Computed values

- palladium (100) surface with successive layers of MgO, NiO and MgO at +1.5% strain: PBE φ 3.34 eV, ordering energy 162 meV, film stress × thickness -13.4 N/m, work of separation 0.884 J m-2